The V_Te defect in AgInGeTe₄ in I4̄ was studied in r2SCAN+rVV10 with HSE06 band edges, where its emission bandwidth at room temperature for hole capture by a center of charge -1 equals 0.23 eV.
The Ni_Si defect in Ba₂Si₅N₈ in Pmn2₁ (4b position, fractional coordinates 0.25, 0.66, 0.19) was studied in r2SCAN with HSE06 band edges (remark: further charges may be stable), where its emission bandwidth at room temperature for hole capture by a center of charge -2 equals 0.57 eV.
Within r2SCAN with HSE06 band edges, the Alᵢ defect in Sr₃Al₂P₄ in C2/c is found to have an emission bandwidth at room temperature for hole capture by a center of charge +2 of 0.33 eV.
Within r2SCAN with HSE06 band edges, the B_C defect in SiC in P6₃mc (site at 0 0 0.17, multiplicity 2, Wyckoff letter a) is found to have a full width at half maximum of the emission band at room temperature for electron capture at charge 0 of 0.45 eV.
Al vacancy in AgAlO2 in P63/mmc was studied in r2SCAN with HSE06 band edges (remark: further charges may be stable), where its full width at half maximum of the emission band at room temperature for electron capture at charge -2 equals 0.37 eV.
C on Sb's site in anti-Ruddlesden-Popper Ca4Sb2O in I4/mmm was studied in r2SCAN+rVV10 with HSE06 band edges, where its full width at half maximum of the emission band at room temperature for electron capture at charge 0 equals 0.35 eV.
The V_Si defect in orthorhombic SiAs₂ in Pbam (site multiplicity 4, Wyckoff letter h, frac. coords 0.19 0.76 0.5) was studied in r2SCAN+rVV10 with HSE06 band edges (remark: further charges may be stable), where its emission bandwidth at room temperature for hole capture by a center of charge -2 equals 0.18 eV.
Within r2SCAN+rVV10 with HSE06 band edges, Se vacancy in wurtzite MgSe in P63mc (remark: further charges may be stable) is found to have an emission bandwidth at room temperature for hole capture by a center of charge 0 of 0.61 eV.
Within r2SCAN with HSE06 band edges, interstitial O in BiInO3 in Pna21 is found to have a full width at half maximum of the emission band at room temperature for electron capture at charge +4 of 0.52 eV.
The Mnᵢ defect in cubic diamond (C) was studied in r2SCAN with HSE06 band edges, where its full width at half maximum of the emission band at room temperature for electron capture at charge +1 equals 0.39 eV.
The N_O defect in Dion–Jacobson layered perovskite CsBa₂Ta₃O₁₀ (on the 2e position, fractional coordinates 0, 0.5, 0.5) was studied in r2SCAN with HSE06 band edges (remark: further charges may be stable), where its full width at half maximum of the emission band at room temperature for electron capture at charge 0 equals 0.67 eV.
Within r2SCAN with HSE06 band edges, the V_O defect in ilmenite MgTiO₃ (remark: further charges may be stable) is found to have an emission bandwidth at room temperature for hole capture by a center of charge +1 of 0.68 eV.